DFT results

Calculations on YCO in No. 12 with optPBE-vdW yield a theoretical lowest direct band-gap energy E_dir of 3.163 eV. With PET-OMat-S (machine-learned potential), we obtain for Ta2Nb2W4BC3 in No. 8 a polycrystalline transverse sound velocity of 2.921 km s⁻¹ and an elastic Debye temperature θ_D of 408.4 K.